Simulation summary

ε-tricobalt nitride, bromine substitutional on nitrogen, 1 of 6 replaced; MACE-MPA-0 (machine-learned potential); substitution energy: 4.24 eV
Cu3Au-type VIr3, tungsten substitutional on vanadium, 1 of 8 replaced; r²SCAN; substitution energy: 0.80 eV
Ag1 Ga2 La1 Rh1 in Cmme, lithium substitutional on silver, 1 of 6 replaced; r2SCAN+SOC (remark: doubtful: it includes the strain energy of another functional's geometry); substitution energy: 0.07 eV
Ca2 Rh1 in Fm-3m, platinum substitutional on rhodium, 1 of 16 replaced; OFR2 (remark: doubtful: it includes the strain energy of another functional's geometry); substitution energy: -1.69 eV
Pt2 Si3 in P63/mmc, rhodium substitutional on silicon (6-fold site), 1 of 18 replaced; HSE; substitution energy: 0.40 eV
double perovskite strontium aluminum tantalate, iron substitutional on tantalum, 1 of 4 replaced; HSE; substitution energy: 8.37 eV
hexagonal magnesium diboride, tin substitutional on magnesium, 1 of 24 replaced; GGA-PBEsol; substitution energy: 2.05 eV
rock-salt lead sulfide, nickel substitutional on lead, 1 of 16 replaced; r²SCAN; substitution energy: 1.51 eV
Ruddlesden-Popper Ba2ZrO4, calcium substitutional on zirconium, 1 of 5 replaced; optB86b-vdW (remark: doubtful: it includes the strain energy of another functional's geometry); substitution energy: 6.60 eV
Al4C2SSe in I-4, Cl substituting for Se, 1 in 8; vdW-DF3-opt2 (remark: doubtful: it includes the strain energy of another functional's geometry); substitution energy: 0.58 eV
Pd3 Ta1 in P21/m, copper substitutional on palladium (site 4 of 4), 1 of 24 replaced; r²SCAN; substitution energy: 0.75 eV
Ti2MoC3 in Pnma, Ta substituting for Ti (site 1 of 2), 1 in 16; HSE (remark: doubtful: the cell isn't fully relaxed); substitution energy: 0.61 eV
BaTiO3 in Amm2, Ag substituting for Ti, 1 in 8; SCAN+rVV10 (remark: doubtful: it includes the strain energy of another functional's geometry); substitution energy: 11.31 eV
Ga2 Se2 Te1 in I41md, palladium substitutional on gallium, 1 of 12 replaced; r²SCAN; substitution energy: 2.50 eV
Cd2 Mg2 S1 Te3 in Pm, chlorine substitutional on sulfur, 1 of 4 replaced; optB88-vdW (remark: doubtful: it includes the strain energy of another functional's geometry); substitution energy: 0.88 eV
Mg1 Ni1 Zn11 in P-1, cobalt substitutional on zinc (next to 10 Zn), 1 of 22 replaced; GGA-PBEsol (remark: doubtful); substitution energy: -0.63 eV
As1 Hg1 S3 Tl1 in Cmce, gallium substitutional on mercury, 1 of 4 replaced; HSE (remark: doubtful: it includes the strain energy of another functional's geometry); substitution energy: -0.08 eV
B1 Ca1 Pd1 Pt3 in P6/mmm, copper substitutional on palladium, 1 of 6 replaced; HSE; substitution energy: 0.09 eV
Ba2 Ga1 Mg4 Sn3 in C222, zinc substitutional on magnesium (site 2 of 3), 1 of 12 replaced; r²SCAN; substitution energy: 0.50 eV
Cl6 Nb1 Rb1 in R-3m, iodine substitutional on chlorine, 1 of 24 replaced; GGA-PBEsol; substitution energy: 1.01 eV
Ru1 V11 in C2/m, titanium substitutional on vanadium (site 1 of 5), 1 of 22 replaced; GGA-PBEsol; substitution energy: 0.33 eV
Al1 Ba1 Cu1 Si2 in I-4m2, tin substitutional on silicon, 1 of 10 replaced; r²SCAN; substitution energy: -0.01 eV
Hf2ZrS4Se2, Sc substituting for Zr in a sheet, 1 in 4; r2SCAN+rVV10 (remark: doubtful: it includes the strain energy of another functional's geometry); substitution energy: 0.46 eV
Pd1 Se6 W1 Zr1, antimony substitutional on selenium (site 4 of 6) in a sheet, 1 of 18 replaced; PET-OMat-S (machine-learned potential); substitution energy: 0.70 eV